DFT results

| Formula | Symmetry | Theory | Shear modulus (VRH average) [GPa] | Hill-averaged Young's modulus [GPa] | Elastic modulus C11 [GPa] | Elastic modulus C12 [GPa] | Elastic modulus C13 [GPa] | Elastic modulus C33 [GPa] |
|---|---|---|---|---|---|---|---|---|
| Hf2ZrC2N | P3m1 | PET-OMAD-S (machine-learned potential) | 163.0 | 397.1 | 443.1 | 120.4 | 142.0 | 416.2 |
| LaRuC | P4/nmm | PET-MAD-S 1.6 (machine-learned potential) | 48.05 | 123.8 | 187.6 | 91.92 | 56.40 | 123.0 |